Calculated properties

With LDA, we obtain for the (010) surface of WMo4 (Fmmm) (6.6 Å film) a mean distance to the nearest neighbour of 2.637 Å, a distance between the film's outermost nuclei of 4.265 Å and a shortest distance between two atoms of 2.631 Å.
With HSE06@PBE, we obtain for the (001) surface of ZrOS (P213) (8.5 Å film) a theoretical smallest direct gap of 3.395 eV.
Calculations on a neutral Ir-on-Ni antisite defect (site 3 of 3) in Ni3IrSi4 (Pm) (32-atom cell) with PBE yield a density of states within about 0.4 eV of the Fermi level of 0.269 states/eV per atom.
Calculations on YLuSc2O6 (R3) with SevenNet-0 (machine-learned potential) yield an elastic constant C44 of 52.91 GPa, a highest zone-centre vibration of the computed cell of 618.5 cm⁻¹, an energy of mixing from YSc3O6 and YLu3O6 in the R3 structure of 6.925 meV/atom, a Poisson's ratio (Hill average) of 0.276, a longitudinal speed of sound in a polycrystal of 6.300 km/s and a transverse speed of sound in a polycrystal of 3.505 km/s.
Calculations on a P-on-C substitution in TaNbC (P3m1) (1 in 9) with AM05 (remark: doubtful: it includes the strain energy of another functional's geometry) yield a substitution energy of 1.38 eV.
With rev-vdW-DF2, we obtain for CrMoO6 (P21/m) a volume of 12.3 Å³ per atom.
Calculations on a neutral N vacancy (next to 2 Al and 2 Ga) in GaAl3N4 (C222) (under -2.4% of biaxial strain in the (110) plane ({100} on the underlying cubic axes), 32-atom cell, from the pure elements) with PBEsol yield a formation energy of 4.39 eV.
With PBE, we obtain for a Bi-on-Ge substitution in Cd2SnGeO6 (R3) (1 in 4) a substitution energy of 2.52 eV.